We ran DFT (PBE) on LiPd (P6̄m2) and found that its density of states N(E) averaged over approximately E_F ± 0.2 eV is 0.321 states/eV per atom and its Fermi velocity averaged over the Fermi surface is 7.374 10⁵ m/s.

When BaY₂MnO₅ (Immm) is calculated with LDA+U, the density of states N(E) averaged over approximately E_F ± 0.2 eV is 0.136 states/eV per atom, the spin polarization P close to the Fermi level is 39.58 % and the largest atomic spin magnetic moment is 4.416 Bohr magnetons.

When a 2D sheet of Sn₂SSe₃ is calculated with RPBE (remark: doubtful), the electron effective mass m* is 0.33 m_e.

We ran DFT (PBEsol) on rocksalt barium telluride (Fm3̄m) (uniaxially strained by +3.6% along [001]) and found that its static ε_r is 14.1.

When Pb₂HfZrO₆ (R3m) (biaxial ε_∥ = -1.2%, (112̄0) plane) is calculated with vdW-DF-cx (remark: doubtful), the hole conductivity effective mass (directional harmonic mean) is 0.828 m_e.

When BaSrFeH₆ (F4̄3m) is calculated with hybrid DFT (HSE06), the computed band-gap energy is 3.11 eV.

When MnP-type WP (Pnma) (+1.5% biaxial strain in the (001) plane) is calculated with PET-OMAD-S (machine-learned potential), the E(ε) − E(0) is 5.318 meV per atom and the direction-averaged in-plane stress σ_ip (positive for tension) is 4.110 GPa.

We ran MACE-MPA-0 (machine-learned potential) on CuSn₂CdO₄ (Pm) (remark: without LO-TO splitting) and found that its top zone-centre optical mode is 490 cm^-1.

We ran SevenNet-l3i5 (machine-learned potential) on Sr₂GeVO₆ (P3̄m1) (remark: without LO-TO splitting) and found that its top zone-centre optical mode is 662 cm^-1.

We ran DFT (PBE) on Pb₅S₃Te₂ (R3̄m) and found that its V/N is 30.2 A^3/atom.

We ran HSE06@PBE on a 2D sheet of PbSnCl₄ and found that its computed band-gap energy is 3.35 eV.

When Li4SbFe3O8 (C2/m) is calculated with DFT (r2SCAN), the magnetic moment per atom is 0.25 μB per atom.